With DFT-PBEsol, we obtain for C2NNa2P (No. 25) a volume of 19.2 Å³/atom.
Calculations on AlMgSi3Sr (No. 156) with DFT-PBEsol yield a volume of 19.6 Å³/atom.
Calculations on Zr5C2N3 (I4/mmm) with DFT-PBEsol yield a volume of 12.2 Å³/atom.
Calculations on C2InSZr4 (No. 187) with DFT-r2SCAN yield a volume of 17.0 Å³/atom.
Calculations on Hf4MgN5 (No. 87) with DFT-PBEsol yield a volume of 11.1 Å³/atom.
With DFT-PBEsol, we obtain for Cu3La2Sn4Zn (No. 115) a volume of 21.2 Å³/atom.
With DFT-r2SCAN, we obtain for HfMn4Ru4Ti4Zr3 (No. 215) (remark: doubtful) a volume of 15.6 Å³/atom.
Calculations on Cu2STe (No. 122) with PET-OMAD-S (machine-learned potential) yield a volume of 20.3 Å³/atom.
With DFT-PBEsol, we obtain for Fe2Pd8Sb (C2/m) a volume of 14.6 Å³/atom.
With DFT-PBEsol, we obtain for Cr6Ge6Nb (No. 191) a volume of 13.4 Å³/atom.
Calculations on WPtAg (P4/nmm) with PET-MAD-S 1.6 (machine-learned potential) yield a volume of 16.1 Å³/atom.
Calculations on Ag4MnPt4 (No. 8) with DFT-PBEsol yield a volume of 15.5 Å³/atom.